Computed values

Ru2Ni2Cu3 in R3m, (11-20) surface, 5.1 Å film | GGA-PBEsol | electron work function: 4.54 eV